Q: What does SCAN give for a chlorine-for-fluorine substitution (Cl(F)) (6-fold site) in AgCsF₃ perovskite (I4/mcm) (Cl doping level: 16.7%)?
A: The mean density of states in a window of roughly ±0.4 eV centred on E_F is 0.158 states/eV per atom.

Q: What does PBE+D3(BJ) give for a neutral sulfur antisite on the molybdenum site (S(Mo)) (next to 6 S) in MoWS₃Se (P3m1) (36-atom supercell)?
A: The mean radial displacement of the defect's first coordination shell (positive outward) is 0.056 Å and the maximum atomic displacement in the host lattice is 0.098 Å.

Q: What does r2SCAN meta-GGA give for the TiSi(010) surface (Cmmm) (16.4 Å slab)?
A: The work function Φ is 3.55 eV.

Q: What does DFT (PBE) give for a neutral aluminum antisite on the phosphorus site (Al(P)) (next to 2 Al and 2 Ga) in Al₅GaAsP₅ (Pmm2) (24-atom host supercell, chemical potentials taken from the elemental phases) (remark: doubtful)?
A: The energy of formation is 3.49 eV.